Calculated properties

Task: estimate the HSE06 hybrid DFT result for ZrHf2SiS8 [P-42m].
Answer: calculated band gap 1.55 eV

Task: estimate the HSE06 hybrid DFT result for FeNi7B4 [Cmm2] (+1.5% shear strain between [001] and [010]).
Answer: calculated band gap 0.00 eV

Task: estimate the HISS result for AlLiCu4 [C2/m] (+2% uniaxial strain along [001]) (remark: doubtful: it relaxed to a cell whose proportions differ from the given one's by over 8%).
Answer: calculated band gap 0.00 eV

Q: What does RS-DDH give for AuLiRb2H6 [I4/mmm] (+0.5% uniaxial strain along [100])?
A: The calculated band gap is 4.45 eV.

Q: What does HISS give for Co2CrB4 [Immm]?
A: The calculated band gap is 0.00 eV.

Q: What does HISS+SOC give for C8H8O2Te2 [P-1] (at 6 GPa)?
A: The calculated band gap is 0.00 eV.

Task: estimate the WC result for SnZrSc6O2 [Cm].
Answer: calculated band gap 0.00 eV

Q: What does HSE06 hybrid DFT give for GaCu2AgTe4 [I-42m]?
A: The calculated band gap is 0.00 eV.

Experiment gives Al2Cu (Al2Cu type, I4/mcm) a band gap of 0 eV (a metal, no gap).
Q: What does r2SCAN+D3(BJ) give for Al2Cu [P-3m1]?
A: The calculated band gap is 0.00 eV.

Task: estimate the HSE06 hybrid DFT result for Cu2Mg2Ba3As4 [P-3m1] (-1% uniaxial strain along [11-20]).
Answer: calculated band gap 0.82 eV

Task: estimate the B1WC result for AuAlSnSe4 [C2] (C2 order).
Answer: calculated band gap 0.97 eV

Task: estimate the mBEEF result for FeTa2Si2 [P4/mbm] (at 4 GPa).
Answer: calculated band gap 0.00 eV